First-principles data

compound & space group & system & functional & remark & result \\
\hline
ordered In₀.₇₅Ga₀.₂₅Se₀.₅S₀.₅ & P3m1, #156 & neutral sulfur vacancy defect (site 1 of 2), calculated in a cell of 32 atoms & HSE06@PBE & doubtful & calculated maximum gap around the Fermi energy 0.918 eV \\
ordered Sn₀.₅Ge₀.₅O₂ & I4̄m2, #119 & - & vdW-DF-C09 & - & electron effective mass m* 0.21 m₀ \\